PdNi4, (110) surface slab, parent-cubic {100} orientation, thickness of about 9 Å, with replacement of the outermost palladium by iron by HISS (remark: doubtful: the run may have ended in a false, metastable or unconverged electronic or spin state) => magnetization M 1.05 Bohr magnetons per atom
RuCo2Ni (P-6m2) by HSE => magnetization M 1.49 Bohr magnetons per atom
Rh4Ni3Ge (I4/mmm), (100) surface, 3.8 Å film by vdW-DF-C09 => magnetization M 0.60 Bohr magnetons per atom
NdTlS2 (R-3m) by HSE => magnetization M 0.75 Bohr magnetons per atom